1. Mn4SnTe2 (I4/mmm, tetragonal), (001) slab: r2SCAN+rVV10 E_surf 0.15 J/m2
2. InRhTiO5 (P21/c, monoclinic): r²SCAN calculated density 6.37 g/cc, energy of cohesion 5.40 eV per atom
3. BaIn2 (Imma, orthorhombic): r²SCAN magnetic moment 0.00 μ_B/atom
4. PrCd3O5 (R-3m, rhombohedral): r²SCAN (remark: 4f moments left out; the magnetic order is undecided) largest site-resolved magnetic moment 0.34 μ_B, magnetization 0.08 T, magnitude of the spin polarization at the Fermi level 100 %, energy change from FM to the most stable non-FM ordering 0.0 meV per magnetic atom